Computed values

According to Boltzmann equation in r2SCAN, Li<sub>2</sub>Ge<sub>2</sub>O<sub>5</sub> (space group Imm2, No. 44) (temperature: 300) has a Tr(κ<sub>L</sub>)/3 at 300 K from DFT (r2SCAN) and the Boltzmann transport equation of 26.87 W/m·K, a r2SCAN phonon thermal conductivity κ<sub>ph</sub> in the direction of poorest heat conduction at 300 K of 8.33 W/m·K, a κ<sub>ph</sub> anisotropy (most conductive over least conductive direction) at T = 300 K in r2SCAN of 7.2, a mean relative phonon linewidth at 300 K (r2SCAN) of 1.0 % and a coherence fraction κ<sub>C</sub>/(κ<sub>P</sub> + κ<sub>C</sub>) at 300 K from r2SCAN BTE calculations of 0.87 %.
According to strained cells' stresses (r2SCAN+rVV10), IrSbAs (space group P2<sub>1</sub>/c, No. 14) (temperature: 600, bands: hse06, carriers: holes, doping: 19) has a longitudinal modulus M passed to AMSET of 287 GPa.
At the DFT (r2SCAN) level, the (101) surface of Ag2ZnGeS4 (space group I-42m) shows a γ<sub>surf</sub> of 0.46 J/m².
According to hybrid DFT (HSE06), GeB2As4O11 (space group C2) has a net spin moment of 0.00 Bohr magnetons per atom.
At the AMSET without the carriers' screening of phonons (r2SCAN's bands fitted to HSE06's, with spin-orbit coupling) level, Mg<sub>5</sub>SiSb<sub>2</sub> (space group R-3m, No. 166) (temperature: 300, bands: hse06, carriers: electrons, doping: 19) shows a μ<sub>n</sub> at 300 K from AMSET of 284 cm²/(V s), an AMSET electron mobility along the second-best axis at 300 K of 300 cm²/(V s), a fraction of electron scattering due to polar phonons in the pure crystal at 300 K of 96 %, an intrinsic electron–polar-phonon scattering rate at 300 K of 28.5 per ps, an AMSET-calculated mobility at 300 K for an electron concentration of 10¹⁹ cm⁻³ of 190 cm²/(V s) and an n-type electrical conductivity from AMSET at a carrier density of 10¹⁹ cm⁻³ and T = 300 K of 304 S/cm.
At the DFT (r2SCAN) level, ZnTe<sub>2</sub> (space group Pa-3, No. 205) shows a net spin moment of 0.00 Bohr magnetons per atom.
According to r2SCAN+U, Fe2Pt2O7 (space group P21/c) has a largest site-resolved magnetic moment of 3.85 Bohr magnetons, a μ_0M_s of 0.00 T and an energy of the lowest non-ferromagnetic order relative to the ferromagnetic state of -111 meV per magnetic atom.
At the DFT (r2SCAN) level, Tl2Ti2O7 (space group P21) shows a formation energy from the elements of -2.10 eV atom⁻¹.
According to hybrid DFT (HSE06), Bi<sub>2</sub>ZnO<sub>6</sub> (space group P4<sub>2</sub>/mnm, No. 136) has a theoretical band-gap energy of 0.74 eV. In experiments on it, the band gap is 1.53 eV (trirutile).
According to TASK, YTa<sub>2</sub>O<sub>5</sub>N (space group Pc, No. 7) has a theoretical direct–fundamental bandgap difference (TASK) of 0.00 eV.
According to DFT (r2SCAN), CsTeO<sub>3</sub> (space group I4mm, No. 107) has a formation energy from the elements of -1.32 eV atom⁻¹.
According to the Bethe-Salpeter equation (on r2SCAN's bands), SbOCl2 (space group Fddd) has a BSE binding energy of the lowest singlet exciton of 0.385 eV, a ΔE<sub>ST</sub> of 73.6 meV, an oscillator strength of the first bright exciton along its strongest polarization direction of 13.9 per nm³, a total oscillator strength density of the lowest-lying bright exciton of 4.64 per nm³, an offset above S<sub>1</sub> of the lowest singlet exciton that is not optically dark of 33 meV and an energy separation from S<sub>1</sub> to the first bright excitonic state of 33 meV.